With r²SCAN, we obtain for TaTi2Ru3 (space group P4/mmm) a volume of 14.8 Å³ per atom. Calculations on trigonal NbPt2S5Se (space group P3m1, No. 156) with LDA yield a theoretical band gap of 0.00 eV. With DD-r2SCANH, we obtain for trigonal BaTa2O6 (space group P-31m, No. 162) (+0.8% (0001) biaxial strain) a theoretical band gap of 6.84 eV. In the lab, unstrained BaTa2O6 (orthorhombic) shows a band gap of 4.1 eV. With PBEsol, we obtain for hexagonal KLiS (space group P-6m2, No. 187) a lowest optical phonon at the zone centre (negative if imaginary) of 131.8 cm⁻¹, a mean electronic relative permittivity of 3.635, a long-wavelength refractive index (mean over directions) of 1.907 and a birefringence (extraordinary less ordinary index) of 0.026.